Calculated properties

DD-r²SCAN gives a S–H defect pair (S_N–H_i) in wurtzite gallium nitride [P63mc, No. 186] (global-minimum configuration found for each charge state) (remark: not checked against measurements) a defect relaxation volume for q = 0 of 16.0 Å^3, a formation energy sensitivity to equibiaxial tensile strain in the (001) plane for the defect with charge 0, ∂E_form/∂ε of -288 meV/%, a strain derivative of the defect formation energy for uniaxial stress along [100] (tensile strain positive), charge state 0, minimum over defect orientations of -99 meV/% and a maximum ∂E_form/∂ε over orientations, uniaxial tension along [100] with lateral relaxation, charge state 0 of -94 meV/%.
DFT-r2SCAN gives an Al–Al defect pair (Al_Hf–Al_Hf) in baddeleyite-type hafnium oxide (global-minimum configuration found for each charge state) (remark: not checked against measurements) a defect relaxation volume for q = 0 of -8.1 Å^3, a formation energy sensitivity to equibiaxial tensile strain in the (001) plane for the defect with charge 0, ∂E_form/∂ε of 379 meV/% and a formation energy change per unit tensile strain under [100] uniaxial stress, defect charge 0 of 73 meV/%.